DFT results

crystal & symmetry & case & method & remark & ΔE_f [eV atom⁻¹] & experimental value \\
\hline
Hf2Ti2N3 & R3m & - & DFT-r2SCAN & doubtful: it includes the strain energy of another functional's geometry & -1.63 & - \\
ordered Cd0.75Hg0.25Se & R-3m, rhombohedral & - & DFT-r2SCAN & - & -0.51 & - \\
ZrReS2Te2 & P-6m2, hexagonal & - & DFT (LDA) & doubtful: it includes the strain energy of another functional's geometry & -0.72 & - \\
LuYTa2O8 & P2 & - & DFT-PBE & - & -3.29 & - \\
Ag4InBi & P-6m2, hexagonal & - & MACE-MPA-0 (machine-learned potential) & - & 0.06 & - \\
SiO2 & C2/m & - & TPSS & doubtful: it includes the strain energy of another functional's geometry & -2.67 & SiO2 (alpha quartz, P3121): formation enthalpy = -910.94 kJ/mol \\
YScAlN3 & Imm2, orthorhombic & - & DFT-PBEsol & - & -1.59 & - \\
Ti2Si & Fd-3m, cubic & - & PET-OMAD-S (machine-learned potential) & - & -0.10 & - \\
TiPtS2Se2 & C2/m, monoclinic & - & DFT (LDA) & doubtful: it includes the strain energy of another functional's geometry & -0.73 & - \\
NiCo2Si6 & Immm & - & DFT-PBEsol & - & -0.57 & - \\
SrCaAsBr & P4/mmm, tetragonal & - & DFT-PBEsol & - & -1.54 & - \\
La2FeVO6 & P4/mmm, tetragonal & - & DFT-PBE & doubtful: it includes the strain energy of another functional's geometry & -2.71 & - \\
TiBr3 (titanium(III) bromide) & - & freestanding sheet & DFT-PBEsol & - & -1.40 & - \\
HfZrGe2O8 & I-4 & - & DFT-PBEsol & - & -2.66 & - \\
CoNiSi4 & Fd-3m, cubic & - & DFT-PBE & - & -0.45 & - \\
ordered Sc0.5In0.5N & P4/mmm, tetragonal & - & DFT-PBEsol & - & -0.90 & - \\